HSE06 run on BeZnSe2 (space group Pmc21) finished: unit-cell parameter a = 3.805 Å, lattice parameter b = 6.660 Å, lattice parameter c = 6.296 Å, theoretical density = 4.836 g/cm³, average nearest-neighbor distance = 2.291 Å, shortest interatomic distance = 2.227 Å
r²SCAN run on ordered Ba₀.₅Sr₀.₅Au₃Ga₂ (space group P6/mmm, hexagonal) (remark: doubtful: the k-mesh, or the interpolation on it, may be too coarse) finished: unit-cell parameter a = 5.977 Å, lattice parameter c = 8.202 Å, average distance from Sr to its 18 nearest neighbors = 3.558 Å, average distance from Ba to its 18 nearest neighbors = 3.574 Å
r²SCAN run on ordered CdS₀.₅Se₀.₅ (space group Pmm2, orthorhombic), Cd-site Ga (site 5 of 6), 1 in 16 finished: unit-cell parameter a = 4.248 Å, lattice parameter b = 8.490 Å, lattice parameter c = 11.96 Å, average distance from the dopant site to its 4 nearest neighbors = 2.456 Å, relative change in volume per atom = -0.364 %
HSE06 run on RbVN₂ (space group Fd-3m, cubic) finished: unit-cell parameter a = 8.204 Å